DFT results

According to DFT-r2SCAN, Si occupying a Ru site at the coincidence-site-lattice Σ9 (221)[1-10] symmetric tilt boundary in CsCl-type RuAl (solute swapped for a Ru atom 1.6 Å from the plane of the boundary, one per 0.80 nm² of boundary area) (remark: not checked against measurements; the solute relaxes over 1 Å off that site) has a segregation energy from a substitutional site in bulk RuAl (negative if bound) of -0.99 eV.